PBEsol gives cubic TaCoPtAl in F4̄3m a V/N of 14.4 Å³/atom.